Computed values

| Crystal | Symmetry | Functional | Remark | Result |
|---|---|---|---|---|
| V4OF11 | P1 | r²SCAN+U | - | number of electrons in occupied 3d states per V atom 2.9; occupied V 3d band center relative to the valence band maximum -2.93 eV; number of electrons in occupied 2p states per O atom 4.6; occupied O 2p band center relative to the valence band maximum -4.02 eV; number of electrons in occupied 2p states per F atom 5.6; occupied F 2p band center relative to the valence band maximum -5.13 eV |
| BaAg2SiTe2S2 | C2 | r²SCAN+rVV10 | - | VB1–VB2 splitting 1.36 eV |
| BaAgF4 | C2/c | HSE | - | theoretical direct band gap 3.72 eV |
| RbAc2US6 | R3 | r²SCAN+rVV10 shifted to the HSE06 gap | - | theoretical absorption onset relative to the band gap 0.43 eV; direct absorption edge (α = 10 μm⁻¹) 3.44 eV; absorption coefficient at 589 nm from direct transitions 0.00 per μm; maximum theoretical PV efficiency for a 0.5-micrometer-thick absorber (direct absorption only) 4.3 % |
| K3ScTe3 | C2/m | HSE | - | theoretical direct band gap 2.59 eV; bandgap calculated with spin–orbit coupling (SOC) 2.49 eV; theoretical lowest direct bandgap including spin-orbit interaction 2.51 eV |
| Ti3TaNb4 | Immm | r²SCAN | - | Ta-site Vzz -1.18 ×10²¹ V/m²; asymmetry parameter of the electric field gradient at Ta 0.56; Ta quadrupolar coupling constant CQ (absolute value) 90.2 MHz; maximum tantalum nuclear quadrupole resonance (NQR) frequency 18.7 MHz |
| C28H36S2 | P-1 | r²SCAN+rVV10 | - | number of electrons in occupied 2p states per C atom 3.2; occupied C 2p band center relative to the valence band maximum -5.38 eV; number of electrons in occupied 1s states per H atom 0.7; occupied H 1s band center relative to the valence band maximum -5.30 eV; number of electrons in occupied 3p states per S atom 3.9; occupied S 3p band center relative to the valence band maximum -3.82 eV |
| Sc5Re2C7 | Cmmm | r²SCAN | - | unscreened plasma energy of the conduction electrons 2.97 eV; minimum unscreened ħω_p over polarizations 1.15 eV; lowest plasmon frequency 20.55 eV; percentage of solar radiation absorbed by an opaque slab 54 %; visible light transmittance of a 10 nm film 29 %; width of the hyperbolic frequency range 0.06 eV |
| C15 HfW2 | Fd-3m | r²SCAN | metallic, and in good metals electrons carry most of the heat | κel at 300 K from the Wiedemann–Franz relation 69 W/m-K; ratio of bulk modulus to shear modulus 2.26; longitudinal sound velocity 4.71 km/s; shear-wave speed cs 2.49 km/s; average sound velocity 2.78 km/s; Debye temperature 315 K; κL,min 0.78 W/m-K |
| LiTa2SbO8 | Cmmm | r²SCAN shifted to the HSE06 gap | - | direct absorption edge (α = 1 μm⁻¹) 4.77 eV; theoretical absorption onset relative to the band gap 0.70 eV; direct absorption edge (α = 10 μm⁻¹) 5.91 eV; absorption coefficient at 589 nm from direct transitions 0.00 per μm; maximum theoretical PV efficiency for a 0.5-micrometer-thick absorber (direct absorption only) 0.0 % |
| Sc2Rh6C | Fm-3m | r²SCAN | - | modulus of rigidity 104 GPa; E 270 GPa; Poisson ratio (ν) 0.30; density ρ 9.56 g/cc; bulk modulus B 222 GPa; universal elastic anisotropy index 0.18 |
| Ca2IrB | R3m | r²SCAN+rVV10 | - | absorptive part of the interband relative permittivity at 0.5 eV 82; absorptive part of the interband relative permittivity at 0.75 eV 21; absorptive part of the interband relative permittivity at 1 eV 10; absorptive part of the interband relative permittivity at 1.25 eV 6.5; absorptive part of the interband relative permittivity at 1.5 eV 5.7; absorptive part of the interband relative permittivity at 2 eV 7.5 |
| BaSc2Sb2 | I4/mmm | r²SCAN+rVV10 | - | enthalpy of formation -1.1 eV atom⁻¹ |
| C32H28N2O6S2 | P-1 | r²SCAN+rVV10 shifted to the HSE06 gap | - | long-wavelength refractive index 1.85; ε∞ 3.42; n(589 nm) 1.94; birefringence in the long-wavelength limit 0.486; birefringence Δn at 589 nm 0.639; constringence 9.4 |
| HoZnSn2 | P4/nmm | r²SCAN | - | plasma frequency ωp 5.29 eV; root mean square (RMS) electron velocity on the Fermi surface 8.17 ×10⁵ m/s; product of resistivity and mean free path 15.3 ×10⁻¹⁶ Ω m²; lowest Drude plasma frequency 4.04 eV; maximum plasma frequency 5.82 eV; product of bulk resistivity and mean free path (ρ0λ) along the optimal axis 13.1 ×10⁻¹⁶ Ω m² |
| Mg2TeSe | R3m | r²SCAN+rVV10 | - | electron effective mass 0.23 m_0 |
| Fr2InBr5 | I4mm | r²SCAN+rVV10 | - | number of electrons in occupied 5s states per In atom 0.9; occupied In 5s band center relative to the valence band maximum -5.40 eV; number of electrons in occupied 5p states per In atom 1.5; number of electrons in occupied 4p states per Br atom 5.5; occupied Br 4p band center relative to the valence band maximum -1.05 eV |
| RaLa2Mn2O7 | I4/mmm | r²SCAN+U | - | L* 36; colour parameter a* 6; b* (CIELAB color) -3; CIELAB chroma 7 |
| P4S3I2 | I-42d | r²SCAN+rVV10 | - | theoretical band-gap energy 2.2 eV |
| AgScTe2 | R3m | r²SCAN+rVV10 | - | VB1–VB2 splitting 0.00 eV |
| NbMn4Ru | F-43m | r²SCAN | - | theoretical band-gap energy 0.0 eV |
| Rb3Na(BO3)2 | P-3m1 | r²SCAN | - | number of electrons in occupied 4p states per Rb atom 6.0; occupied Rb 4p band center relative to the valence band maximum -8.94 eV; number of electrons in occupied 2p states per B atom 1.0; occupied B 2p band center relative to the valence band maximum -3.34 eV; number of electrons in occupied 2p states per O atom 4.9; occupied O 2p band center relative to the valence band maximum -1.91 eV |
| HfTiBiP | P-3m1 | r²SCAN | - | Ti–P nearest-neighbor distance 2.48 Å; Hf–P nearest-neighbor distance 2.55 Å; Ti–Bi nearest-neighbor distance 2.90 Å |
| Hf4PdAl | I422 | r²SCAN | - | L* 80; colour parameter a* 1; b* (CIELAB color) 6; CIELAB chroma 6 |